DFT results

* gaseous Ga(PMe3)ClH2, from the crystal with space group P21, 2 formula units per primitive cell: rev-vdW-DF2 molecular dipole moment 6.80 D, lowest ω_harm 44 cm^-1, d_avg(Ga–Cl) 2.245 angstrom, d_avg(Ga–P) 2.436 angstrom
* gaseous MoO(OSi(OH)(OSiH3)2)Cl3: ωB97X-D3(BJ) molecular dipole moment 2.68 D
* gaseous Zn(OEt), name: ethoxozinc: ωB97M-V without VV10//ωB97X-D3(BJ) molecular dipole moment 1.52 D
* gaseous WF5(NEtMe), name: (ethylmethylamido)pentafluorotungsten: ωB97M-V without VV10//ωB97X-D3(BJ) molecular dipole moment 5.65 D
* gaseous AlMe2, name: dimethylaluminium: ωB97M-V without VV10//ωB97X-D3(BJ) molecular dipole moment 0.24 D
* chromium–arsenic neutral-atom pair in isolation, lowest state identified, negative values mean the arsenic end is negative: scalar-relativistic r²SCAN dipole moment at a separation of 1.2 Å 0.53 D, dipole moment at a separation of 1.3 Å -0.11 D, dipole moment at a separation of 1.4 Å -0.99 D, dipole moment at a separation of 1.5 Å -1.72 D, dipole moment at a separation of 1.6 Å -2.28 D, dipole moment at a separation of 1.8 Å -3.07 D
* manganese–cobalt neutral-atom pair in isolation, lowest state identified, negative values mean the cobalt end is negative: scalar-relativistic r²SCAN dipole moment at a separation of 1.2 Å -0.29 D, dipole moment at a separation of 1.3 Å -0.33 D, dipole moment at a separation of 1.4 Å -0.72 D, dipole moment at a separation of 1.5 Å -0.54 D, dipole moment at a separation of 1.6 Å -0.43 D, dipole moment at a separation of 1.8 Å -0.67 D
* gaseous GeH2(AsH3), name: (arsine)dihydridogermanium: ωB97M-V without VV10//ωB97X-D3(BJ) molecular dipole moment 3.17 D